Computed values

bare Mo(110), bis(ethylcyclopentadienyl)ruthenium adsorbed on a full inhibitor layer of acetic acid (bound by AcOH → C2H3O* + O* + ½ H2; 3.9 per nm²), 1.54 nm² cell, gas at 10 Pa by transition-state theory on rev-vdW-DF2//r2SCAN+rVV10 (remark: not checked against measurements; with estimated vibrations) -> log10 of the equilibrium fractional coverage by the intact molecule at 250 °C, ignoring reactions -6.8
pristine Ru(0001), tricarbonyl(2,3-dimethylbutadiene)ruthenium adsorbed on a full inhibitor layer of bis(dimethylamino)dimethylsilane (bound by SiMe2(NMe2)2 → SiC6H17N2* + ½ H2; 1.9 per nm²), less one molecule per cell,, 1.57 nm² slab cell, gas phase at 10 Pa by transition-state theory on rev-vdW-DF2//r2SCAN+rVV10 (remark: not checked against measurements; with estimated vibrations) -> log10 of the equilibrium fractional coverage by the intact molecule at 250 °C, ignoring reactions 0.0
amorphous Al2O3 surface bearing 7.2 OH groups per nm², tricarbonyl(cycloheptatriene)molybdenum adsorbed on a full inhibitor layer of bis(dimethylamino)dimethylsilane (bound by SiMe2(NMe2)2 + H* → SiC4H12N* + C2H7N; 1.8 per nm²), less one molecule per cell,, 1.11 nm² slab cell, gas phase at 10 Pa by transition-state theory on HSE06-D3(BJ)//r2SCAN+rVV10 (remark: not checked against measurements; one patch of a glass that a learned potential made; the slab has a lower form; with estimated vibrations) -> log10 of the equilibrium fractional coverage by the intact molecule at 250 °C, ignoring reactions -4.7
amorphous SiO2 surface bearing 4.1 OH groups per nm², bis(cyclopentadienyl)dimethylhafnium adsorbed on a full inhibitor layer of acetic acid (bound by AcOH + OH* → C2H3O2* + H2O; 3.4 per nm²), less one molecule per cell,, 1.45 nm² slab cell, gas phase at 10 Pa by transition-state theory on r2SCAN+rVV10 (remark: not checked against measurements; one patch of a glass that a learned potential made; the slab has a lower form; with estimated vibrations) -> log10 of the equilibrium fractional coverage by the intact molecule at 250 °C, ignoring reactions -7.3
amorphous HfO2 with 6.7 OH per nm², (benzene)(1,3-cyclohexadiene)ruthenium adsorbed, 1.19 nm² cell, gas at 10 Pa by transition-state theory on r2SCAN+rVV10 (remark: not checked against measurements; one patch of a glass that a learned potential made) -> log10 of the equilibrium fractional coverage by the intact molecule at 250 °C, ignoring reactions -2.7
amorphous WO3 slab with a surface OH density of 4.1 per nm², modeling the native oxide on tungsten, butanethiol adsorbed, 1.46 nm² slab cell, gas phase at 10 Pa by transition-state theory on r2SCAN+rVV10 (remark: not checked against measurements; one patch of a glass that a learned potential made) -> log10 of the equilibrium fractional coverage by the intact molecule at 250 °C, ignoring reactions -5.4
bare W(110), tetrakis(dimethylamido)hafnium adsorbed on a full inhibitor layer of butanoic acid (bound by nPrCOOH → C4H7O* + O* + ½ H2; 4.0 per nm²), 1.48 nm² cell, gas at 10 Pa by transition-state theory on optB88-vdW//r2SCAN+rVV10 (remark: not checked against measurements; with estimated vibrations) -> log10 of the equilibrium fractional coverage by the intact molecule at 250 °C, ignoring reactions -4.6
bare TiN(100) slab, MoOCl4 adsorbed on a full inhibitor layer of ethanol (bound by EtOH → C2H5O* + ½ H2; 6.7 per nm²), 1.78 nm² slab cell, gas phase at 10 Pa by transition-state theory on rev-vdW-DF2//r2SCAN+rVV10 (remark: not checked against measurements; each molecule is taken to wait as the bound ion; the adsorbed precursor is ionized, so this holds only at about one per cell; with estimated vibrations) -> log10 of the equilibrium fractional coverage by the intact molecule at 400 °C, ignoring reactions -3.0
β-Si3N4(0001) slab carrying 6.0 OH and 6.0 NH surface groups per nm², dimethylbis(methylcyclopentadienyl)hafnium adsorbed, 1.50 nm² slab cell, gas phase at 10 Pa by transition-state theory on HSE06-D3(BJ)//r2SCAN+rVV10 (remark: not checked against measurements; the slab has a lower form) -> log10 of the equilibrium fractional coverage by the intact molecule at 250 °C, ignoring reactions -6.8
pristine Cu(111), tetrakis(ethylmethylamido)hafnium adsorbed on a full inhibitor layer of butylphosphonic acid (bound by BuPO3H2 → PC4H10O3* + ½ H2; 5.4 per nm²), 1.48 nm² slab cell, gas phase at 10 Pa by transition-state theory on rev-vdW-DF2//r2SCAN+rVV10 (remark: not checked against measurements; with estimated vibrations) -> log10 of the equilibrium fractional coverage by the intact molecule at 250 °C, ignoring reactions -12.4
amorphous TiO2 surface bearing 4.1 OH groups per nm², HfCl4 adsorbed on a full inhibitor layer of aniline (bound by aniline + OH* → C6H6N* + H2O; 2.7 per nm²), less one molecule per cell,, 1.46 nm² slab cell, gas phase at 10 Pa by transition-state theory on r2SCAN+rVV10 (remark: not checked against measurements; one patch of a glass that a learned potential made; with estimated vibrations) -> log10 of the equilibrium fractional coverage by the intact molecule at 250 °C, ignoring reactions 0.0
(110) face of silicon in which every outermost atom carries one hydrogen atom, Si2H6 adsorbed, 1.25 nm² slab cell, gas phase at 10 Pa by transition-state theory on optB88-vdW//r2SCAN+rVV10 (remark: not checked against measurements) -> log10 of the equilibrium fractional coverage by the intact molecule at 250 °C, ignoring reactions -8.1
pristine Co(0001), acetylacetone (enol) adsorbed, 0.84 nm² slab cell, gas phase at 10 Pa by transition-state theory on optB88-vdW//r2SCAN+rVV10 (remark: not checked against measurements) -> log10 of the equilibrium fractional coverage by the intact molecule at 250 °C, ignoring reactions -5.4
amorphous Ta2O5 surface bearing 4.7 OH groups per nm², MoCl5 adsorbed on a full inhibitor layer of acetylacetone (enol) (bound by Hacac + OH* → C5H7O2* + H2O; 3.1 per nm²), less one molecule per cell,, 1.27 nm² slab cell, gas phase at 10 Pa by transition-state theory on rev-vdW-DF2//r2SCAN+rVV10 (remark: not checked against measurements; one patch of a glass that a learned potential made; the slab has a lower form; with estimated vibrations) -> log10 of the equilibrium fractional coverage by the intact molecule at 400 °C, ignoring reactions -4.1
wurtzite CoO(0001) with 5.7 bridging OH per nm² (a model of native cobalt oxide), bis(ethylcyclopentadienyl)ruthenium adsorbed on a full inhibitor layer of butanethiol (bound by BuSH + OH* → C4H9S* + H2O; 5.7 per nm²), 1.40 nm² slab cell, gas phase at 10 Pa by transition-state theory on optB88-vdW//r2SCAN+rVV10 (remark: not checked against measurements; this method nearly closes the oxide's gap; with estimated vibrations) -> log10 of the equilibrium fractional coverage by the intact molecule at 250 °C, ignoring reactions -8.5